{"formula": "amorphous InGaZnO₄ quenched at 3 K/ps", "case": "O atom (bonded to 1 Ga and 2 Zn; 1.73 Å from the defect) at interstitial H (charge +1; as a hydroxyl; nearest metals Ga at 2.3 Å, Zn at 2.4 Å, Zn at 2.5 Å, Ga at 2.6 Å and Zn at 3.2 Å)", "xc": "r2SCAN", "remark": "such values missed their lab check; a learned potential made the glass", "¹⁷O C_Q [MHz]": 4.33, "EFG asymmetry parameter η": 0.66}